Computed values

## platinum(II) sulfide [P4_2/mmc], -2.4% equibiaxial strain in (110), other strain components zero
HSE06 results
theoretical energy gap: 1.79 eV
experimental value: PtS (tetragonal, B17, P42/mmc): band gap = 0.64 eV (polycrystal, thermal gap, p-type)